Computed values

crystal	system	theory	e²qQ/h for ⁶⁹Ga [MHz]	Voronoi spin population of the atom [electrons]
GaN	vacancy–P defect pair (V$_{N}$–P$_{N}$), charge 0, spin 1/2, about Cs symmetry, nucleus: Ga with 4 N at 1.93 to 1.94 Å, 6.19 Å from the atom with the most spin	r2SCAN on HSE06 geometries	3.39	0.011